Computed values

| formula | space group | case | method | remark | result |
|---|---|---|---|---|---|
| tetragonal ordered Ge0.25Si0.75 | P-4m2, No. 115 | As substitutional on Si, ordered alloy, Wyckoff 2g, site coordination 2 Si + 2 Ge, d_avg = 2.38 Å, all Δμ = 0 vs. the pure elements | r2SCAN with HSE06 band edges | not checked against measurements | defect formation enthalpy with the Fermi energy at midgap 0.12 eV; favored charge state for the Fermi level at the gap center 1 e |
| amorphous SiO2 with 4.1 OH per nm² | - | band of the antisymmetric Si-O stretch of OH bonded to Si (mixed with the bend of OH bonded to Si; motion of the slab's own bonds; one mode per cell) at the reacting site before the step O-H* + SiMe3Cl → O-SiMe3* + HCl, 1.5 nm² cell | rev-vdW-DF2 | one small patch, and a learned potential made the glass | ⟨d⟩ of the stretching bonds 1.624 Å |
| bare Cu2O(111) | - | etch step HCl(g) → Cl (on 1 Cu) + H (on 1 O) (HCl splitting its H-Cl bond, starting over Cu and O), 1.24 nm² cell | rev-vdW-DF2//r2SCAN+rVV10 | not checked against measurements; the surface is metastable, as it has a lower form | E_rxn (product minus isolated reactants) -1.62 eV |
| amorphous In-Ga-Zn oxide (In:Ga:Zn = 2:2:1) | - | O atom (bonded to 1 In and 3 Ga at 1.95 to 2.06 Å), defect-free, quenched sample 5 | LAK on r2SCAN geometries | such values missed their lab check; a learned potential made the glass | electric quadrupole coupling constant C_Q of the O-17 nucleus 2.14 MHz |
| electron-impact fragmentation of HfHCl3 gas into the cation HfHCl2⁺ and the atomic anion Cl⁻ | - | - | ωB97M-V//ωB97X-D3(BJ) | not checked against measurements | 0 K thermochemical limit for the reaction 9.39 eV |
| gaseous Bi(SiH3)3 | - | name: tris(silyl)bismuth | ωB97M-V//ωB97X-D3(BJ) | - | proportion of Si 3p character in the extra electron's orbital in the optimised anion structure 38 %; proportion of Bi 6p character in the extra electron's orbital in the optimised anion structure 31 %; proportion of Si 3s character in the extra electron's orbital in the optimised anion structure 14 %; proportion of H 1s character in the extra electron's orbital in the optimised anion structure 9 %; proportion of Bi 6s character in the extra electron's orbital in the optimised anion structure 5 %; √⟨r²⟩ of the excess-electron orbital at the anion's equilibrium structure 2.8 Å |
| reaction [TeO(OH)2(H2O)] + HF ⇌ [TeF(OH)3(H2O)] in aqueous solution | - | - | r2SCAN-D4/SMD//B3LYP-D4 with no outer waters | not checked against measurements, and ωB97M-V/SMD's mean absolute error on binding constants is 8.1 log units | log Keq at 25 °C 7.3 |
| hydroxylated monoclinic HfO2(-111), with 2.3 terminal OH and 2.3 bridging OH per nm² | - | C atom (bonded to 3 H and Si; one of 2 alike) of intact adsorbed SiMe2(NMe2)2, coverage 0.76 per nm² | r2SCAN ΔSCF on r2SCAN+rVV10 geometries | its lab check passed, but had no case like this | C 1s core-electron binding energy (CEBE) from the adsorbate-free substrate's vacuum level on a scale anchored to one measured line 289.43 eV |
| dissociative (e,2e) reaction of gas-phase RhOCl leading to neutral RhCl and the O⁺ ion | - | - | PBE0-D3(BJ)//ωB97X-D3(BJ) | not checked against measurements | 0 K thermochemical limit for the reaction 17.55 eV |
| Ru(0001) with a terrace Cl density of 1.0 per nm² | - | etch step *RuO3 + *Cl → RuO3Cl(g) (the Ru is an adatom, and takes Cl from the terrace), 1.01 nm^2 surface supercell | RPBE//r2SCAN+rVV10 | not checked against measurements; the open-shell product is less sure | overall reaction energy to the desorbed products 4.31 eV |
| the gas-phase reaction GaCl2(NC4H8) → GaCl2 + NC4H8 | - | NC4H8: pyrrolidino | CCSD(T)//PBE0-D3(BJ) | not checked against measurements | bond dissociation enthalpy at 298 K 317.0 kJ/mol |
| cubic W (tungsten) | Im-3m, No. 229 | substitutional Os impurity | RPBE + defect scattering theory | - | dilute-limit defect resistivity per at.% 3.04 μΩ cm per at.% |
| amorphous-phase InGaZnO4 | - | In atom (bonded to 5 O; 2.76 Å from the defect) at interstitial H (charge +1; as a hydroxyl; nearest metals Zn at 2.3 Å, Zn at 2.5 Å, In at 2.5 Å, In at 2.6 Å and In at 2.8 Å) | HSE06 on r2SCAN geometries | such values missed their lab check, which had only other elements; a learned potential made the glass; the sign means little, as η is near 1 | indium-115 quadrupolar coupling C_Q 252 MHz |
| gaseous PtCl2 | - | name: platinum dichloride | ωB97X-D3(BJ) | - | Pt–Cl distance (center to ligand) 2.159 Å; bond angle ∠(Cl–Pt–Cl) 180 deg |
| formation of TiF4 and Ti(OH)4 from HF and Ti(OH)3(OTiF3) in aqueous solution | - | in pure water, 1 M undissociated molecules, continuum solvation only | r2SCAN-D4/SMD//B3LYP-D4 | checked against only a few measurements; the continuum hydrates HF too weakly | Gibbs free energy of reaction at 25 °C -14.8 kJ/mol |
| cubic BN (boron nitride) | F-43m, No. 216 | B vacancy, charge 0, spin 3/2, about Td symmetry, nucleus: N with 3 B at 1.52 Å, with the most spin, mean of 4 alike | r2SCAN on HSE06 geometries | in a test radical the isotropic part was over 25% off the all-electron value | ¹⁴N isotropic hyperfine coupling constant 21.9 MHz; ¹⁴N dipolar HFCC A_dip (A∥ = A_iso + 2A_dip) 10.6 MHz |
| amorphous indium gallium oxide with an atomic In:Ga ratio of 3:1 | - | In atom (bonded to 6 O; 3.68 Å from the defect) at interstitial H (charge -1; as H on metal; nearest metals In at 1.8 Å, In at 2.0 Å, Ga at 2.4 Å, In at 2.9 Å and In at 3.5 Å) | HSE06 on r2SCAN geometries | such values missed their lab check, which had only other elements; a learned potential made the glass; usually not the lowest form at this charge; includes a lasting rearrangement of the glass | indium-115 quadrupolar coupling C_Q 120 MHz |
| amorphous mixed oxide of indium, gallium and zinc in the atomic proportions 1:1:4 | - | In atom (bonded to 5 O; to 6 O without the defect; 2.39 Å from the defect) at an O vacancy holding one H (charge +1; as H on metal; the missing O was bonded to 1 In and 3 Zn; nearest metals Zn at 1.9 Å, Zn at 1.9 Å, Zn at 1.9 Å, In at 2.4 Å and Zn at 3.4 Å) | HSE06 on r2SCAN geometries | such values missed their lab check, which had only other elements; a learned potential made the glass | indium-115 quadrupolar coupling C_Q -417 MHz |
| gas-phase reaction GaCl2I → GaClI + Cl | - | - | a collision-limit estimate on ωB97M(2)//PBE0-D3(BJ) | not checked against measurements | log10 of the upper limit to the high-pressure-limit rate constant (s⁻¹) at 200 °C -26.5; log10 of the upper limit to the high-pressure-limit rate constant (s⁻¹) at 300 °C -18.9; log10 of the upper limit to the high-pressure-limit rate constant (s⁻¹) at 400 °C -13.6 |
| amorphous MoO3 surface bearing 4.1 OH groups per square nanometer, a model of the native oxide on Mo metal | - | reaction O-H* + Ru(C6H6)(chd) → O-Ru(chd)(C6H6·H)* (Ru(C6H6)(chd) = (benzene)(1,3-cyclohexadiene)ruthenium), simulation cell cross-section 1.46 nm² | HSE06-D3(BJ)//r2SCAN+rVV10 | r2SCAN+rVV10 missed its lab check on barriers; a lower path may exist; from a constrained structure, not a true saddle; its electronic state is in doubt; one patch of a glass that a learned potential made | energy barrier with respect to the adsorbed state 2.49 eV; apparent barrier (transition state vs. separated reactants) 0.85 eV |
| reaction RhCp(CO)* → Rh(Cp)* + CO* on Rh(111) | - | - | harmonic transition-state theory on r2SCAN+rVV10//rev-vdW-DF2 | the same calculation in rev-vdW-DF2 missed its lab check on barriers; the slab's lower magnetic state isn't used | log10(kf/s⁻¹) at 200 °C 9.5; log10(kf/s⁻¹) at 300 °C 10.3; log10(kf/s⁻¹) at 400 °C 10.8; log10 kb (s⁻¹ per site, unit coverages) at 300 °C 10.5 |
| N occupying the oxygen site in amorphous 2:1:1 In-Ga-Zn oxide | - | O site, originally CN = 3 with r(O–In) = 2.02, 2.06, 2.12 Å | r2SCAN meta-GGA | a learned potential made the glass; not checked against measurements, and a related check on crystals missed; one site in one model | incorporation energy of ½N2 into the O vacancy (initial charge 0, final charge -1, Fermi energy at the CBM, negative if exothermic) 1.75 eV; incorporation energy of ½N2 into the O vacancy (initial charge +2, final charge -1, Fermi energy at the CBM, negative if exothermic) 1.57 eV |
| IrCl(CO)/Ir(111) | - | - | rev-vdW-DF2 | - | sum of net atomic Bader charges over the adsorbate -0.34 e; adsorption-induced work function change at a coverage of one adsorbate per 1.03 nm² -0.03 eV; highest-frequency harmonic mode of the adsorbate 1801 1/cm |
| the gas-phase dissociative electron attachment e⁻ + HNEt2 → CH3CH2NHCH2CH2 + H⁻ | - | parent molecule: diethylamine | PBE0-D3(BJ)//ωB97X-D3(BJ) | not checked against measurements | 0 K thermochemical limit for the reaction 3.57 eV |